formula	symmetry	case	functional	remark	result
(100)-oriented La3PAs2 surface	Immm	8.6 Å film	PBEsol	-	E_vac − E_CBM 3.28 eV
InGa3As2Sb2	Cmm2	point defect In_Ga^× (site 2 of 2), 32-atom cell, from the pure elements	MACE-MPA-0 (machine-learned potential)	-	formation enthalpy 0.16 eV
MgLaAg2	P6_3/mmc	-	MS-B86bl	-	electronic density of states near the Fermi level (within about 0.2 eV) 0.840 states/eV per atom
Pd2Te3Se	P21	neutral Te interstitial, 24-atom cell, from the pure elements	PET-OMat-S (machine-learned potential)	doubtful: it includes the strain energy of another functional's geometry	formation enthalpy 2.60 eV